At the PBEsol on r²SCAN+rVV10 geometries level, a free-standing HfO2 slab (parent phase: polar orthorhombic Pca21, orientation: (011), cation layers: 8) (1 O²⁻ relocated to the positive face from the negative face for every 74 Å², 1 by 2 surface cell, polar direction parallel to c) (remark: not checked against measurements; rough, as the bare film leaves this phase) shows an energy of the modified slab minus that of the bare slab, per pair of charges added to the faces of 2.279 eV.
At the r²SCAN on r²SCAN+rVV10 geometries level, a free-standing Hf0.5Zr0.5O2 slab (parent phase: polar orthorhombic Pca21, orientation: (011), cation layers: 8) (polarization along c, Hf and Zr on alternating planes, (1×2) surface cell of 75 Å² with 3 OH⁻ bound to the positive side and 3 H⁺ to the negative side) (remark: not checked against measurements; includes the effect of the field from its faces' net charge; it may have no barrier to the lower form; rough, as the bare film leaves this phase; only metastable) shows an energy of reaction of the pristine film with H2O, per charge pair formed on its faces (negative if exothermic) of -1.152 eV.